Simulation summary

| Crystal | Symmetry | System | Functional | Result |
|---|---|---|---|---|
| Mo7Ge | Pm-3 | - | MACE-MPA-0 (machine-learned potential) | Voigt–Reuss–Hill shear modulus 76.53 GPa; modulus of elasticity (Hill average) 209.8 GPa; C11 421.6 GPa; C12 194.3 GPa; C44 58.45 GPa; Poisson's ratio (Hill) 0.370 |
| TaHfMoP3 | R3 | - | r²SCAN | calculated band-gap energy 0.00 eV |
| ZrGeSb | P4/nmm | +1% uniaxial strain along [001] | r2SCAN+SOC | V/N 21.3 Å³ per atom |
| ordered GeS0.75Te0.25 | C2/m | - | r²SCAN | V/N 21.6 Å³ per atom |